{"formula": "a-InGaZnO₄ obtained at a quenching rate of 3 K ps⁻¹", "case": "O atom (bonded to 2 In, 1 Ga and 1 Zn; 3.08 Å from the defect) at an O vacancy holding two H (charge 0; as two H on metals; the missing O was bonded to 1 In, 1 Ga and 2 Zn; nearest metals Ga at 1.9 Å, Zn at 2.2 Å, In at 2.4 Å, Zn at 2.5 Å and Ga at 3.5 Å)", "xc": "LAK on r2SCAN geometries", "remark": "such values missed their lab check; a learned potential made the glass", "quadrupole coupling C_Q of ¹⁷O [MHz]": -2.22}
{"formula": "amorphous InGaZnO_x (In/Ga/Zn molar ratio 2/2/1)", "case": "O atom (bonded to 1 In, 1 Ga and 1 Zn at 1.84 to 2.17 Å), defect-free, melt-quenched sample 1", "xc": "r2SCAN with semicore states", "remark": "such values missed their lab check; a learned potential made the glass", "quadrupole coupling C_Q of ¹⁷O [MHz]": 4.27}
{"formula": "Ga₂O₃ with an amorphous structure", "case": "O atom (bonded to 3 Ga; 3.49 Å from the defect) at interstitial H (charge +1; as a hydroxyl; nearest metals Ga at 2.2 Å, Ga at 2.3 Å, Ga at 2.6 Å, Ga at 2.9 Å and Ga at 2.9 Å)", "xc": "r2SCAN meta-GGA", "remark": "such values missed their lab check; a learned potential made the glass; includes a lasting rearrangement of the glass", "quadrupole coupling C_Q of ¹⁷O [MHz]": 4.80, "field-gradient asymmetry η": 0.26}
{"formula": "amorphous InGaZnO_x (In/Ga/Zn molar ratio 1/2/1)", "case": "O atom (neighbours Ga at 1.92 Å (which has 4 O), Zn at 1.99 Å (4 O), Ga at 2.06 Å (3 O), In at 2.39 Å (6 O); 3.6 Å from the defect) at an O vacancy (charge 0; the missing O was bonded to 3 Ga; nearest metals Ga at 1.6 Å, Ga at 1.8 Å, Ga at 2.4 Å, Zn at 2.7 Å and Ga at 3.5 Å)", "xc": "LAK on r2SCAN geometries", "remark": "such values missed their lab check; a learned potential made the glass", "quadrupole coupling C_Q of ¹⁷O [MHz]": -2.54, "field-gradient asymmetry η": 0.10}